{"compound": "Pt2Al3", "space_group": "P-3m1, trigonal", "system": "O at a vacancy of Pt near Pt on Al's site, replacing one 1a Al atom", "method": "r2SCAN + defect scattering theory", "remark": "not checked against measurements", "residual resistivity in the dilute limit (averaged over directions) [μΩ cm per at.%]": 48.4, "residual resistivity in the dilute limit (along a) [μΩ cm per at.%]": 36.6, "residual resistivity in the dilute limit (along c) [μΩ cm per at.%]": 72.2}